Computed values

With GFN1-xTB (tight binding), we obtain for In₅P₂As₂Sb (Cm) (uniaxial strain ∥ [100]: +0.8%) a volume of 28.5 Å³/atom.

Calculations on AlGaSSe₂ (R3m) with optB88-vdW yield a volume of 22.5 Å³/atom.